free-standing (111) slab of nonpolar orthorhombic (Pbcn) HfO2 with 5 cation layers, Miller indices referred to a 4.9 × 5.7 × 5.2 Å cell, 2 H2O adsorbed per 48 Å² surface cell on each side / r²SCAN+rVV10 (remark: not checked against measurements; sensitive to the arrangement of H; the k-mesh can miss a band edge) / electron affinity (from the bulk band edge, mean of both faces): 2.38 eV
substrate-free ZrO2 film 6 cation layers thick, cut parallel to the (001) plane of the tetragonal P42/nmc crystal, planes indexed in a 3.6 Å × 3.6 Å × 5.2 Å cell, peroxide-type O adatom coverage of 1 per 26 Å² cell on each face / one-shot HSE06 on r²SCAN+rVV10 orbitals and geometries (remark: not checked against measurements; the k-mesh can miss a band edge) / electron affinity (from the bulk band edge, mean of both faces): 3.12 eV